* anatase TiO2 with 1 La for Ti and 1 Ta for Ti in 8 formula units, lowest arrangement found, stress-free, space group P1, the ideal anatase cell's axes a ≤ b, single domain at 0 K and fixed strain: r2SCAN+rVV10 with PBEsol's Born charges and ε∞ (remark: this method missed its lab check; the cell is polar, so this may be a frozen ferroelectric's response) orientationally averaged static dielectric constant 41.7, static dielectric constant ε0 in the a direction 44.3, static dielectric constant along b 54.2, static relative permittivity along the c axis 26.7
* a free-standing (101) film of 5 cation layers cut from tetragonal (P42/nmc) ZrO2, indexed on a 3.6 × 3.6 × 5.2 Å cell, at -3% biaxial strain, bare: r2SCAN+rVV10 (remark: the same calculation in HSE06 missed its lab check; the k-mesh can miss a band edge) bulk-referenced ionization potential (average of the two surfaces) 7.86 eV
* MoSi2 in I4/mmm, tetragonal, Cl_i defect: RPBE (remark: not checked against measurements; may not be converged with the cell's size) E_f − E_f,min for Cl sites, Mo-rich limit bounded by zero native defect formation energy 5.72 eV, E_f − E_f,min for Cl sites, Si-rich limit bounded by zero native defect formation energy 5.23 eV, E_f − E_f,min for Cl sites at mid-range chemical potentials 4.38 eV
* SiICH3(ads) → CH3(ads) + SiI(ads) on Si-terminated t-WSi2(112): rev-vdW-DF2 (remark: the surface itself rearranges; a much lower path may exist) length of the breaking C-Si bond in the transition state 2.11 Å, magnitude of the imaginary frequency at the transition state in the rigid-slab approximation 101 cm⁻¹, transition-state net Bader charge of the adsorbate -0.29 e, ZPE correction to the forward barrier -0.05 eV
* amorphous GeO2, reaction Ge-O + H2 → Ge-H + H-O of one molecule with one Ge-O bond, at one 1.77 Å bond picked for a low transition state and for a low product, with the attacked Ge bonded to 4 O, and the leaving O to 2 Ge at an angle of 114° to the bond, at the transition state: r2SCAN+rVV10 (remark: a learned potential made the glass; reducing the cations instead may be far more favourable) Bader effective charge of the Ge being attacked 2.42 e, AIM charge on the departing oxygen atom -1.18 e, Bader charge q of the attacking H from the incoming molecule -0.30 e, AIM charge on the hydrogen atom being transferred 0.39 e
* Al(111)/wz-Al0.67Sc0.33N(0001)/Al(111) heterostructure under short-circuit conditions, 8 cation planes thick, ordered alloy with zigzag chains of the rarer cation, fcc Al strained to fit the film, abrupt single-domain model, with 1 N added for each outermost cation at its top interface: PBEsol with a finer k-mesh on r2SCAN+rVV10 geometries (remark: not checked against measurements; an electrode reconstructed) energy asymmetry between the polar states, E(Pup) − E(P_down) 0.79 J m⁻²
* transition state 1 of the SiF3-NH2 + OH⁻ reaction in water (Si-N cleavage, silicon nitride cluster model), 3 further explicit waters, etchant at 1 mol/L, associative path; at this point: Si-O forms: B3LYP-D4/C-PCM length of the Si–N bond to the leaving group 1.651 Å, magnitude of the imaginary wavenumber 72 cm⁻¹, forming Si–O bond distance 3.152 Å, entering group–reaction centre–leaving group angle 84 °
* beta-N4Si3, nearest-neighbor O_i–H_i pair, spin magnetic moments of 1 and 0 μB in charge states -2 and -3, respectively, metastable in charge state -3: HISS (remark: one charge is never the lowest (negative U); the pair isn't bound at some charges; such barriers missed their lab check, and real ones can be far lower) electron capture barrier Eb (classical, CCD, initial charge state q = -2) 0.39 eV, activation barrier for capture of an electron at charge -2, Marcus model 0.35 eV
* clean (110) facet of Mo, reaction MoO2Cl2 → MoO2Cl2* (between the inhibitors) at a full inhibitor layer of butylamine (bound by BuNH2 → C4H10N* + ½ H2; 5.9 per nm²), less one molecule per cell,, lateral cell area: 1.54 nm²: r2SCAN+rVV10 (remark: not checked against measurements; the adsorbed precursor is ionized, so this holds only at about one per cell; the inhibitors move aside, over an unknown barrier; the top may be a constrained point on the way into the layer) Ea from the adsorbed state 1.11 eV
* Al/Rh-terminated RhAl(110) with adsorbed H2: detailed balance with unit sticking on optB88-vdW//rev-vdW-DF2 (remark: the same calculation in rev-vdW-DF2 missed its lab check on binding energies) log10 of the rate constant for desorption in s⁻¹ at 200 °C 10.5, log10 of the rate constant for desorption in s⁻¹ at 300 °C 11.2, log10 of the rate constant for desorption in s⁻¹ at 400 °C 11.6
* single Au atom on free-standing 1H-MoS2 monolayer with a double O_S substitution at one S column, transition-state structure for through-plane migration across the sheet: r2SCAN+rVV10 distance from the sheet's mid-plane 0.00 Å, atoms-in-molecules (AIM) charge on Au -0.18 e, Au magnetic moment (Hirshfeld) 0.07 μ_B, total spin magnetic moment 1 μ_B, nearest-neighbour Au–S distance 2.35 Å, nearest-neighbour Au–Mo distance 2.43 Å
* Nb in place of one Al atom in the top plane of the Al-terminated RuAl(100) surface: rev-vdW-DF2 (remark: run without spin, though it may be magnetic) Nb height above the topmost atoms of the clean surface 0.12 Å, off-centre displacement of the niobium atom 0.12 Å, nearest Nb–Ru separation 2.49 Å, nearest Nb–Al separation 2.95 Å, QTAIM charge of Nb 0.88 e, maximum relaxation distance of any host atom 0.07 Å
* gaseous Mo(NtBu)Cl, name: (tert-butylimido)chloromolybdenum: ωB97M-V//ωB97X-D3(BJ) (remark: not checked against measurements) vertical ionization potential 7.78 eV, adiabatic IE 7.33 eV, vertical electron affinity (VEA) 1.27 eV, AEA 1.38 eV, anion vertical electron detachment energy (VEDE) 1.42 eV
* amorphous SiO2 with 4.1×10¹⁴ OH/cm², reaction O-H* + Ru(tmm)(CO)3 → O-Ru(CO)3(tmm·H)* (Ru(tmm)(CO)3 = tricarbonyl(trimethylenemethane)ruthenium) at a full inhibitor layer of (3-aminopropyl)triethoxysilane (bound by APTES + H* → SiC7H18NO2* + C2H6O; 1.4 per nm²), cell footprint 1.45 nm², gas pressure set to 10 Pa: transition-state theory on optB88-vdW//r2SCAN+rVV10 (remark: not checked against measurements; an unconfirmed saddle; one patch of a glass that a learned potential made; the slab has a lower form; with estimated vibrations) log10[k(250 °C)/s⁻¹] for the adsorbed precursor state reacting -6.1
* layered hexagonal (held flat) AlN with Lu on 33.3% of the cation sites, clamped to the wurtzite phase's (0001) plane at 0% biaxial strain, one quasi-random Al32Lu16N48 cell: PBEsol (remark: not checked against measurements) a-axis lattice constant 3.317 Å, lattice parameter c 4.660 Å
* free-standing (01-11) film of 6 cation layers cut from hexagonal (P-3m1) La2O3, hkl for a 3.9 × 3.9 × 6.1 Å cell, 2×1 in-plane cell, +5 H2O per face per 55 Å²: r2SCAN+rVV10 (remark: not checked against measurements; sensitive to the arrangement of H; the k-mesh can miss a band edge) ionization energy averaged over both surfaces 5.84 eV, electron affinity averaged over both surfaces 1.66 eV, calculated VBM–CBM gap (counting any surface states) 4.2 eV
* hydrogenated amorphous silicon carbonitride (SiCN:H) with 39% H (modelled as Si36N22C28H54), reaction Si-N + HCl → Si-Cl + H-N of one molecule with one Si-N bond, at one 1.77 Å bond picked as typical, with the attacked Si bonded to 3 N and 1 C, and the leaving N to 3 Si at angles of 118° and 122° to the bond: transition-state theory on r2SCAN+rVV10 (remark: not checked against measurements; the glass is a bond-switching model; may be several orders of magnitude too high; the highest of 2 saddles; rough, as the saddle's unstable mode wasn't resolved; no tunnelling or back reaction) log10 of the number of reactions per bond per second at 25 °C when equilibrated with the gas at 1 bar -2.3
* gas-phase reaction Si(iBu)Cl3 → SiCl3 + iBu: a collision-limit estimate on PBE0-D3(BJ) (remark: not checked against measurements) upper bound on log10(k∞/s⁻¹) at 200 °C -20.0, upper bound on log10(k∞/s⁻¹) at 300 °C -13.0, upper bound on log10(k∞/s⁻¹) at 400 °C -8.0
* HfO2 in Pca21, N on O's site next to Ti on Hf's site, in its lowest form at each charge: DD-r2SCAN (remark: not checked against measurements) lowest eigenvalue of the elastic dipole tensor in charge state +1, with the Fermi level at the VBM (positive for lattice expansion) -6.5 eV, intermediate principal value of the elastic dipole tensor (positive = expansive) for charge state +1, Fermi level at the VBM -1.7 eV, elastic dipole tensor, max. principal value (q = +1, EF at VBM, > 0 for expansion) 2.6 eV
* InGaZnO4 with an amorphous structure, Ga atom (neighbours O at 1.89, 1.97, 1.98 and 2.04 Å; H at 1.57 Å; nearest metal Zn at 2.67 Å; 1.57 Å from the defect) at interstitial H (charge -1; as H on metal; nearest metals Ga at 1.6 Å, In at 2.5 Å, In at 2.8 Å, In at 3.1 Å and Ga at 3.2 Å): r2SCAN ΔSCF (remark: not checked against measurements; a learned potential made the glass; usually not the lowest form at this charge; without the cell's charged background, about 0.2 eV higher per unit of positive charge) Ga 2p chemical shift in binding energy, referenced to the average of all Ga sites in the defect-free film -0.26 eV
* bare Cu(111), surface Cu atom (bonded to 9 Cu, and to Cl of the adsorbate; level with the adsorbate-free surface's top heavy atom; one of 4 alike) beside reacted SiMeCl3 (split into CH3Cl2Si (on Cu) and Cl (on Cu)), coverage 1.14 per nm²: r2SCAN+rVV10 (remark: other products may be lower) smallest bonded Cu–Cu distance 2.49 Å, upper end of the Cu–Cu bond-length range 2.59 Å, d(Cu–Cl_ads) 2.36 Å
* the gas-phase protolysis IrF6 + HI → IrF5I + HF: CCSD(T)//ωB97X-D3(BJ) (remark: the same calculation in ωB97M-V missed its lab check on transition metals' reaction enthalpies; strong spin-orbit coupling is left out) molar reaction enthalpy ΔrH at T = 298 K -75.7 kJ/mol
* aqueous [Zn(C3H4N2)(OH)(H2O)3]⁺, trigonal bipyramidal, singlet, ligand bound by 1 ring N, protonated at ring N; ligand, in any protonation state: imidazole: ωB97M-V/SMD//B3LYP-D4 with no outer waters Wiberg bond index between Zn and the ring N of the ligand 0.19, Wiberg bond order of the Zn–hydroxide bond 0.25, smallest Wiberg bond order among the Zn–OH2 bonds 0.07, greatest Zn–Ow Wiberg index among the water ligands 0.10
* O vacancy in amorphous In–Zn–O with a cation ratio In:Zn of 1:3, simulation cell of 153 atoms, sample ID 7: HSE06 (remark: a learned potential made the glass; not checked against measurements; the RPA puts such levels lower in energy) E_CBM − ε(+2/0), each charge state in its own ground-state site -0.36 eV